Simulation summary

We ran r²SCAN on Ti$_{5}$MoFe$_{4}$ intermetallic in P4/mmm and found that its average atomic basin volume of titanium from Bader analysis is 9.6 Å^3, its average atomic basin volume of molybdenum from Bader analysis is 19.6 Å^3 and its average atomic basin volume of iron from Bader analysis is 16.4 Å^3.
We ran r²SCAN on Ni2RhPt in P4/mmm and found that its width of the hyperbolic frequency range is 0.00 eV and its interband ε$_{2}$ averaged over 800–2500 nm is 52.
We ran r²SCAN on Zr2Rh3In in P-3m1 and found that its perceptual lightness L* is 71, its CIE a* is 0.00, its b* is -5 and its C* is 5.
When Y3Co2Si7 in Cmmm is calculated with r²SCAN, the resistivity–mean free path product along the worst axis is 37.8 ×10⁻¹⁶ Ω m².
When the silver bismuth fluoride Ag$_{2}$BiF$_{6}$ in Pmn2$_{1}$ is calculated with HSE, the calculated energy gap for one spin direction is 5.31 eV.
When MgPt$_{7}$ intermetallic in Fm$\bar{3}$m is calculated with r²SCAN, the R(450 nm) is 65 %, the R(550 nm) is 74 %, the R(633 nm) is 79 % and the R(650 nm) is 79 %.
When K2PbP2O7 in P-1 is calculated with r²SCAN, the P 3p PDOS per atom integrated over occupied states is 1.1, the centroid of the occupied P 3p PDOS (E$_{VBM}$ = 0) is -5.08 eV, the O 2p PDOS per atom integrated over occupied states is 5.1 and the centroid of the occupied O 2p PDOS (E$_{VBM}$ = 0) is -2.74 eV.
When HfTa$_{2}$Pd$_{9}$ intermetallic in I4/mmm is calculated with r²SCAN, the ε′(633 nm) is 16 and the ε$_{2}$ at 633 nm is 22.